According to DFT (LDA), TiAl3O6 in R3 has a DOS within ~0.2 eV of EF of 0.555 states/eV per atom, a spin polarization ratio near the Fermi energy of 99.99 % and a maximum site-projected spin moment of 0.759 Bohr magnetons.